- α-cristobalite SiO2(101) surface with 4.9 single silanols/nm², etch step (*O)3HfF + H2O(g) → (*O)2HfF(OH)···*OH (H2O adding across the Hf-O back bond; Hf in place of the reacting Si atom), simulation cell of 1.63 nm²: r2SCAN+rVV10 (remark: charges from the smooth valence density) summed Bader partial charge of the atoms supplied by the gas (transition state) 0.02 e, summed Bader partial charge of the atoms supplied by the gas (after reaction, before product desorption) 0.05 e